Simulation summary

We ran ωB97X-D3(BJ) on gaseous CMe⁻ (triplet, anion of: methylcarbon) and found that its Hirshfeld charge on the central carbon is -0.71 e, its q_Hirshfeld(CH₃) is -0.29 e, its Hirshfeld spin population on the central C atom is 1.65 and its methyl Hirshfeld spin population is 0.35.